Computed values

Boltzmann equation in r2SCAN+U, with Cu's mass set to 16 predicts that CuCr2O4 (I4_1/amd) (temperature: 300, grain: 20, mass of: Cu, mass: 16.0) has a mean width of the phonons, as a share of their frequency, at 300 K by the Boltzmann equation in r2SCAN+U, with one element's mass changed of 2.98 %, a share of the lattice thermal conductivity that is tunnelling between modes at 300 K by the Boltzmann equation in r2SCAN+U, with one element's mass changed of 5.33 %, a share of the heat-carrying phonons' scattering that is by four-phonon collisions at 300 K by the Boltzmann equation in r2SCAN+U, with one element's mass changed of 9.8 % and a free path beyond which half of the heat is carried at 300 K by the Boltzmann equation in r2SCAN+U, with one element's mass changed of 67.5 nm.
Boltzmann equation in r2SCAN+U, with V's mass set to 24.3 predicts that VO (Pmmn) (temperature: 300, grain: 20, mass of: V, mass: 24.3) has a mean width of the phonons, as a share of their frequency, at 300 K by the Boltzmann equation in r2SCAN+U, with one element's mass changed of 0.33 %, a share of the lattice thermal conductivity that is tunnelling between modes at 300 K by the Boltzmann equation in r2SCAN+U, with one element's mass changed of 0.15 %, a share of the heat-carrying phonons' scattering that is by four-phonon collisions at 300 K by the Boltzmann equation in r2SCAN+U, with one element's mass changed of 10.6 % and a free path beyond which half of the heat is carried at 300 K by the Boltzmann equation in r2SCAN+U, with one element's mass changed of 51.9 nm.
Boltzmann equation in r2SCAN+U, with Ni's mass set to 24.3 predicts that Ni2GeO4 (Fd-3m) (temperature: 300, mass of: Ni, mass: 24.3) has a mean width of the phonons, as a share of their frequency, at 300 K by the Boltzmann equation in r2SCAN+U, with one element's mass changed of 0.60 %, a share of the lattice thermal conductivity that is tunnelling between modes at 300 K by the Boltzmann equation in r2SCAN+U, with one element's mass changed of 2.00 %, a share of the heat-carrying phonons' scattering that is by four-phonon collisions at 300 K by the Boltzmann equation in r2SCAN+U, with one element's mass changed of 3.0 % and a free path beyond which half of the heat is carried at 300 K by the Boltzmann equation in r2SCAN+U, with one element's mass changed of 101.0 nm.